Calculations on a (100)-oriented VWRu surface (space group P4/nmm) (film thickness 4.5 Å) with r²SCAN (remark: doubtful) yield a work function Φ of 4.1 eV.